Calculated properties

Crystal, Space group, System, Theory, Remark, Result
SrYFe2O5, P4/mmm, -, PET-OMat-S (machine-learned potential), -, K0 119 GPa
rhombohedral InGaMgO4 (indium gallium magnesium oxide), "R3m, no. 160", -, HSE06, -, calculated energy band gap 3.8 eV
tetragonal AgCuAlInSe4, "I-4, no. 82", -, HSE03, -, calculated smallest direct gap 0.916 eV; direction-averaged hole mass mh (harmonic mean) 0.322 m_e
cubic Cr-Co compound Cr3Co, "Pm-3n, no. 223", uniaxially strained by +1.6% along [001], LDA, doubtful, MCA energy (positive for easy-axis anisotropy) -0.003 meV atom⁻¹; magnetocrystalline anisotropy energy density (positive for an easy axis) -0.051 MJ/m³; orbital moment of the most magnetic element 0.020 Bohr magnetons; E_strain 3.603 meV atom⁻¹; uniaxial tensile stress (negative in compression) 6.854 GPa
monoclinic C4H10, "P21/c, no. 14", -, PBEsol, -, direction-averaged hole mass mh (harmonic mean) 3.239 m_e
MoIr7, P-6m2, on the lattice of MoCo7, r2SCAN, doubtful, "near-Fermi-level density of states (DOS, window half-width ≈ 0.2 eV) 0.674 states/eV per atom"
rhombohedral Ca2HfBiO6 (calcium hafnium bismuth oxide), "R3, no. 146", uniaxially strained by +1% along [1-100], r2SCAN, -, average volume per atom 14 A^3/atom
cubic BaMgYTaO6, "F-43m, no. 216", -, rMS-RPBEl, -, average volume per atom 13 A^3/atom
Zr8Co2N, C2/m, -, SevenNet-0 (machine-learned potential), -, lowest q = 0 optical phonon frequency ν_opt (minus sign if imaginary) 47.66 cm-1
trigonal NbPt4Se8Te2, "P3m1, no. 156", at 0.5 GPa, LDA, -, "near-Fermi-level density of states (DOS, window half-width ≈ 0.4 eV) 0.363 states/eV per atom"
rhombohedral InGa3Al3P7 (indium gallium aluminum phosphide), "R3m, no. 160", -, r2SCAN+D3(BJ)-ATM+SOC, doubtful: it includes the strain energy of another functional's geometry, ΔHf -0.6 eV/atom
monoclinic Li2C2N2SeS, "Pm, no. 6", -, PBEsol+D3(BJ), -, calculated energy band gap 4.0 eV
orthorhombic C2N2S, "Cmce, no. 64", -, PBEsol, -, calculated smallest direct gap 3.753 eV
orthorhombic Pb2PdO3 (lead palladium oxide), "Immm, no. 71", -, MACE-MPA-0 (machine-learned potential), -, lowest q = 0 optical phonon frequency ν_opt (minus sign if imaginary) -123.7 cm-1
monoclinic Al2Se3S2, "Cm, no. 8", uniaxially strained by -2% along [010], r2SCAN, -, direction-averaged hole mass mh (harmonic mean) 1.972 m_e; E_strain 2.925 meV atom⁻¹; uniaxial tensile stress (negative in compression) -1.913 GPa
monoclinic In2SSe2, "Cc, no. 9", -, PET-OMat-S (machine-learned potential), -, K0 18 GPa
cubic PbCrF6 (lead chromium fluoride), "Fm-3m, no. 225", -, SCAN, doubtful: it includes the strain energy of another functional's geometry, ΔHf -2.6 eV/atom
trigonal TlPtBiO6 (thallium platinum bismuth oxide), "P312, no. 149", biaxially strained by +1.6% in the (10-10) plane, SOGGA, -, calculated energy band gap 0.0 eV
monoclinic TeBr, "C2/m, no. 12", under +1.12% shear between [010] and [100], LDA, -, calculated energy band gap 0.5 eV
tetragonal HfVSb (hafnium vanadium antimonide), "I4/mmm, no. 139", biaxially strained by -0.5% in the (110) plane, revTPSS, -, "near-Fermi-level density of states (DOS, window half-width ≈ 0.2 eV) 0.540 states/eV per atom"
Zr3PdNiCuAl3, P-6, -, r2SCAN+rVV10, -, average volume per atom 17 A^3/atom
rhombohedral CdMnSe2 (cadmium manganese selenide), "R3m, no. 160", -, SevenNet-0+D3(BJ) (machine-learned potential), not the ground state, isotropic shear modulus μ (Hill approximation) 10.38 GPa; isotropic Young's modulus in the Voigt–Reuss–Hill (VRH) scheme 29.16 GPa; elastic tensor component C11 67.80 GPa; elastic tensor component C12 45.99 GPa; elastic tensor component C13 39.69 GPa; elastic tensor component C33 74.96 GPa
monoclinic ScCoTiSi2 (scandium cobalt titanium silicide), "C2/m, no. 12", biaxially strained by +2% in the (100) plane, r2SCAN, -, largest Co–ligand distance in the first coordination shell 2.350 Å; out-of-plane strain ε⊥ for the (100) orientation -1.304 %
rhombohedral Fe-Co-Ni compound FeCo4Ni2, "R3m, no. 160", biaxially strained by -1.5% in the (0001) plane, PBEsol, -, out-of-plane strain ε⊥ for the (0001) orientation 0.861 %
ZnGa2SnN4, Pm, -, r2SCAN, -, direction-averaged hole mass mh (harmonic mean) 0.342 m_e; isotropic shear modulus μ (Hill approximation) 87.25 GPa; isotropic Young's modulus in the Voigt–Reuss–Hill (VRH) scheme 223.5 GPa; VRH Poisson's ratio 0.281; longitudinal sound velocity vl (polycrystalline) 6.720 km s⁻¹
triclinic C23H12F3NO6Se4, "P-1, no. 2", lattice parameters set to C23H12F3NO6S4 values, MS-B86bl, -, calculated energy band gap 1.2 eV
monoclinic Sr2CdGeN, "P21/m, no. 11", biaxially strained by -1% in the (001) plane, PET-MAD-S 1.6 (machine-learned potential), -, average volume per atom 25 A^3/atom
rhombohedral Ba6Ni5O15 (barium nickel oxide), "R32, no. 155", at 6 GPa, r2SCAN, -, magnetic moment per atom 0.1 μB/atom
Sc6AsN5, P31m, +0.5% biaxial strain in the (0001) plane, SOGGA, -, average volume per atom 15 A^3/atom
tetragonal Ag-Pd-Zn compound AgPd2Zn, "P4/mmm, no. 123", initial symmetry P4/mmm, r2SCAN, doubtful, average band velocity magnitude at EF 9.763 10⁵ m/s
rhombohedral CaZnGe2O6, "R-3, no. 148", -, MACE-MPA-0 (machine-learned potential), -, K0 105 GPa
monoclinic Nb2InO6 (niobium indium oxide), "C2/m, no. 12", at 16 GPa, r2SCAN, -, "near-Fermi-level density of states (DOS, window half-width ≈ 0.2 eV) 0.582 states/eV per atom"